* gas-phase dissociation GaMe2F → GaMe2 + F: r2SCAN-D4//ωB97X-D3(BJ) (remark: not checked against measurements) bond dissociation energy at 0 K 5.77 eV
* ZrAl3 (zirconium trialuminide) (I4/mmm), (110) facet, outer planes as cut: Al4/Al2Zr2/Al4/Al2Zr2 at depths of 0.0/1.4/2.8/4.3 Å, axes: 4.0 × 4.0 × 17.3 Å: RPBE//rev-vdW-DF2 (remark: not checked against measurements) surface energy (at mid-range chemical potentials) 1.18 J/m²
* a-InGaZnO (In:Ga:Zn = 1:2:1), O atom (bonded to 1 In and 3 Zn; 3.28 Å from the defect) at an O vacancy holding one H (charge -1; as H on metal; the missing O was bonded to 1 In, 1 Ga and 1 Zn; nearest metals In at 2.0 Å, Zn at 2.1 Å, Ga at 2.6 Å, Ga at 3.2 Å and Zn at 3.5 Å): DFT (r2SCAN) (remark: such values missed their lab check; a learned potential made the glass; metals trap two of the electrons, and in HSE06 such forms are almost never as stable as charge +1; includes a lasting rearrangement of the glass) quadrupole coupling C_Q of ¹⁷O -1.53 MHz, field-gradient asymmetry η 0.11
* tetragonal (P42/nmc) phase of ZrO2 doped with Gd on 6.25% of cation sites, with 1.56% of the O sites vacant for charge compensation, on a (111) polar-phase template at -2% epitaxial strain, in its own energetically favored orientation, one Zr30Gd2O63 quasirandom configuration: r2SCAN+rVV10 (remark: not checked against measurements) mean optical permittivity 5.03